Formula & Space group & Case & Theory & Remark & Result \\
\hline
bond-breaking step CH3OH* → CH2OH* + H* on oxygen-precovered ruthenium (0001), 5.9 O nm⁻² & - & 1.02 nm² cell & harmonic transition-state theory on optB88-vdW//rev-vdW-DF2 & the same calculation in rev-vdW-DF2 missed its lab check on clean surfaces' barriers; the barrier may be too high, as the path starts above the reactants' lowest state & log10(k1/s⁻¹), forward step, T = 200 °C 1.3; log10(k1/s⁻¹), forward step, T = 300 °C 3.2; log10(k1/s⁻¹), forward step, T = 400 °C 4.5; log10 of the reverse rate constant in s⁻¹ at 300 °C, per site at unit coverages 8.3 \\
zinc telluride & - & N_Te defect, charge -1, no free-carrier scattering, 1e20 defects/cm³ & HSE06 (partly with r2SCAN force constants) + T-matrix and Boltzmann transport & the same calculation in r2SCAN missed its lab check on dopants that give free carriers; the defect's scattering is probably a little low & lattice thermal conductivity (LTC) at T = 200 K 17.4 W m-1 K-1; lattice thermal conductivity (LTC) at T = 400 K 9.43 W m-1 K-1; lattice thermal conductivity (LTC) at T = 600 K 6.19 W m-1 K-1 \\
gaseous PH2(vinyl) & - & name: vinylphosphine & G0W0@ωB97X-D3(BJ)//ωB97X-D3(BJ) & - & electron binding energy of occupied level 7, numbered downward from the highest with degenerate levels taken together 18.6 eV \\
slab of Pca2_1 Hf0.5Zr0.5O2(111) in contact on both sides with the (111) surface of short-circuited iridium electrodes & - & 6 cation planes thick, ordered alloy, fcc Ir strained to fit the film, abrupt single-domain model, polarization counted from cubic fluorite, with 1/2 F added for each outermost cation at its top interface, polarized toward the top interface, at the interface that the polarization points away from & r2SCAN+rVV10 & not checked against measurements & N_contacts/A for O(film)–Ir(electrode) 8.8 per nm²; minimum distance between O in the film and Ir in the electrode 1.98 Å; ⟨d⟩ of O(film)–Ir(electrode) contacts 2.14 Å; N_contacts/A for Hf(film)–Ir(electrode) 15.5 per nm²; minimum distance between Hf in the film and Ir in the electrode 3.00 Å; ⟨d⟩ of Hf(film)–Ir(electrode) contacts 3.45 Å \\
alpha-aluminum(III) oxide & R-3c & Zn_Al-Zn_Al complex, charge 0, spin 1, about Ci symmetry, nucleus: O with 3 Al at 1.83 to 1.97 Å and 1 Zn at 2.10 Å, 2.61 Å from the atom with the most spin, mean of 2 alike & HSE06 & HSE06, which gave the structure, may spread the hole too far & local p-channel spin population (PAW-sphere projection) 0.029 electrons \\
Al5Mo & R-3c & V_Al-O_i complex, vacancy on the 18e Al site & r²SCAN & not checked against measurements & ΔEf relative to the most stable O site (Al-rich limit set by E_f = 0 for a native defect) 0.82 eV; ΔEf relative to the most stable O site (Mo-rich limit set by E_f = 0 for a native defect) 0.27 eV; E_f − E_f,min for O sites at mid-range chemical potentials 0.55 eV \\
Se-doped GaAlAs2 (P-4m2, 1.56% of As sites substituted, 3.4×10²⁰ cm⁻³) & - & ordered alloy, periodic array of neutral dopants, at the undoped r2SCAN lattice, no spin-orbit coupling & TASK on r2SCAN geometries & not checked against measurements & calculated band gap of the pristine host 1.992 eV \\
Al[CH3CH(CH2)CH3]3 adsorbed on RuAl(100) terminated by a layer of Al atoms & - & - & detailed balance with unit sticking on rev-vdW-DF2 & this method missed its lab check on binding energies & log10 k_des(200 °C) in s⁻¹ 1.8; log10 k_des(300 °C) in s⁻¹ 4.8; log10 k_des(400 °C) in s⁻¹ 6.9 \\
CHCHCHCHC adsorbed on Al/Cu-terminated θ-CuAl2(101) & - & - & rev-vdW-DF2 & - & net charge of the adsorbed species by Bader analysis -3.01 e; adsorbate-induced work function change, one adsorbate per 1.41 nm² -0.30 eV; highest harmonic wavenumber of the adsorbate 3060 cm⁻¹ \\
the reaction Si2H6* → SiH3SiH2* + H* on Co/Si-terminated CoSi(100) precovered with 2.6 acac per nm² & - & 1.56 nm² cell, acac: acetylacetonate & r2SCAN+rVV10//rev-vdW-DF2 & the same calculation in rev-vdW-DF2 missed its lab check on clean surfaces' barriers; the slab's lower magnetic state isn't used & reverse activation barrier from the separately adsorbed products 0.68 eV; apparent activation energy relative to the gas-phase reactant -0.63 eV \\
bare W(110) slab & - & Si atom (in SiH; bonded to H, and to 4 W of the surface) of the adsorbed product of the step SiH2* → SiH* + H* (earlier: SiH4 dissociates at its bond to H, then the fragment gives H to the face), coverage 0.88 per nm² & r2SCAN ΔSCF on r2SCAN+rVV10 geometries & not checked against measurements; the product may have lower forms & shift in Si 2p3/2 core ionisation energy (binding energy plus adsorbate-free surface work function) relative to silicon attached to 4 H in SiH4 gas -3.57 eV; Si 2p3/2 binding-energy shift excluding final-state relaxation, with the pre-adsorption surface work function added (reference: Si bonded to 4 H in gas-phase SiH4) 0.48 eV; final-state (FS) term of the Si 2p3/2 CLS (ref. Si bound to 4 H in SiH4 gas, adsorbate-free surface WF added) -4.05 eV \\
reaction Ti(N(CH3)2)4* → Ti(N(CH3)2)3* + N(CH3)2* on Si-terminated C54-TiSi2(111) precovered with 3.9 N(CH3)2 per nm² & - & 1.82 nm² cell & optB88-vdW//rev-vdW-DF2 & the same calculation in rev-vdW-DF2 missed its lab check on clean surfaces' barriers; the search may have missed a lower arrangement of the layer & activation energy (Ea) relative to the adsorbed reactant state 2.32 eV; apparent activation energy relative to the gas-phase reactant 1.46 eV \\
LaF3(0001) & - & ligand transfer F* + AlCl(CH3)2 → CH3* + AlFCl(CH3), which hands CH3 to a top La atom (originally bonded to 9 F; already with 1 CH3 in place of as many F), 1.33 nm² cell & RPBE//r2SCAN+rVV10 & not checked against measurements; the ligand ends on another atom & overall reaction energy, separated reactants to separated products 1.12 eV; ΔE_des of the gaseous product 0.17 eV \\
gas-phase insertion SiH(N(CH3)2)3 + GeH2 → CH3N(CH3)Si(GeH3)(N(CH3)2)N(CH3)CH3 & - & - & PW6B95-D3(BJ)//ωB97X-D3(BJ) & - & 298 K reaction enthalpy -168.3 kJ mol⁻¹ \\
4H-carborundum & P6_3mc & C_i-Si_C complex, 4H polytype, charge +1, spin 1/2, on the quasi-cubic site of C, about Cs symmetry, nucleus: C with 4 Si at 1.82 to 1.87 Å, 2.7 Å from the atom with the most spin, mean of 2 alike & DD-PBE0 on HSE06 geometries & this charge is never the stable one & carbon-13 contact hyperfine coupling 13.1 MHz; dipolar ¹³C hyperfine coupling constant T (A∥ = a_iso + 2T) 1.89 MHz; N↑ − N↓ in the atom's Voronoi cell 0.017 electrons \\
bare iridium (111) substrate & - & band of the symmetric Ir-O stretch of O bonded to three Ir (one mode per cell) at the reacting site after the step OH* → O* + H* (earlier: OH is adsorbed alone), 1.0 nm² cell & PBEsol & not checked against measurements; the product may have lower forms & infrared intensity I⊥ (per cell, field perpendicular to the surface plane) 3.0 km/mol \\